Calculations on a Ni_La center in hexagonal La₂O₃ (P-3m1) (charge 0, spin 3/2, about C3v symmetry, nucleus: La with 7 O at 2.36 to 2.77 Å, 3.93 Å from the atom with the most spin, mean of 6 alike) with r²SCAN on HSE06 geometries (remark: hardly checked against measurements for such a metal; the isotropic part lacks core polarization) yield an isotropic HFCC for lanthanum-139 of 8.03 MHz and a ¹³⁹La dipolar hyperfine term A_dip (A∥ = A_iso + 2A_dip) of 1.60 MHz.